We ran LAK on r²SCAN geometries on an O atom (bonded to 3 In; 3.37 Å from the defect) at interstitial H (charge +1; as a hydroxyl; nearest metals Ga at 2.5 Å, Ga at 2.6 Å, In at 2.6 Å, In at 2.7 Å and In at 2.7 Å) in amorphous InGaZnO₄ generated with a cooling rate of 3 K/ps (remark: such values missed their lab check; a learned potential made the glass) and found that its electric quadrupole coupling constant C_Q of the O-17 nucleus is 3.63 MHz.

When an O atom (bonded to 1 In, 1 Ga and 3 Zn; 3.98 Å from the defect) at interstitial H (charge -1; as H on metal; nearest metals In at 1.7 Å, Zn at 1.9 Å, Ga at 2.3 Å, Ga at 2.9 Å and In at 3.3 Å) in a-InGaZnO (In:Ga:Zn = 1:3:2) is calculated with HSE06 on r²SCAN geometries (remark: such values missed their lab check; a learned potential made the glass; usually not the lowest form at this charge), the electric quadrupole coupling constant C_Q of the O-17 nucleus is 1.84 MHz.

We ran HSE06 on r²SCAN geometries on an O atom (bonded to 3 In and 1 Zn; 2.89 Å from the defect) at an O vacancy holding one H (charge +1; as H on metal; the missing O was bonded to 3 In and 1 Zn; nearest metals Zn at 1.8 Å, In at 2.1 Å, In at 2.5 Å, In at 2.6 Å and Zn at 3.6 Å) in a-InGaZnO (In:Ga:Zn = 3:1:2) (remark: such values missed their lab check; a learned potential made the glass; the sign means little, as η is near 1) and found that its electric quadrupole coupling constant C_Q of the O-17 nucleus is -2.82 MHz.

When an O atom (bonded to 4 Ga at 1.93 to 2.06 Å) in Ga₂O₃ in the amorphous phase (defect-free, quenched sample 4) is calculated with LAK on r²SCAN geometries (remark: such values missed their lab check; a learned potential made the glass; the sign means little, as η is near 1), the electric quadrupole coupling constant C_Q of the O-17 nucleus is -1.81 MHz.

We ran HSE06 on r²SCAN geometries on an O atom (bonded to 2 In and 2 Zn at 1.97 to 2.18 Å) in a-InGaZnO (In:Ga:Zn = 4:2:3) (defect-free, quenched sample 6) (remark: such values missed their lab check; a learned potential made the glass) and found that its electric quadrupole coupling constant C_Q of the O-17 nucleus is 2.47 MHz.

We ran r2SCAN on an O atom (bonded to 3 In and 1 Zn; 2.93 Å from the defect) at an O vacancy holding two H (charge 0; as two H on metals; the missing O was bonded to 3 In and 1 Ga; nearest metals Ga at 1.8 Å, In at 2.3 Å, In at 2.7 Å, In at 2.7 Å and In at 3.4 Å) in a-InGaZnO (In:Ga:Zn = 3:1:1) (remark: such values missed their lab check; a learned potential made the glass) and found that its electric quadrupole coupling constant C_Q of the O-17 nucleus is 1.84 MHz and its η (EFG) is 0.24.